Q: What does optB88-vdW//rev-vdW-DF2 give for atomic O adsorbed on Ru(10$\bar{1}$5) precovered with 1.8 ethylbenzene per nm² (1.69 nm² cell, PhEt: ethylbenzene) (remark: the same calculation in rev-vdW-DF2 missed its lab check on clean surfaces; the clean surface's cell may differ in width)?
A: The shift in adsorption energy vs. the clean surface (positive if weaker) is -0.08 eV.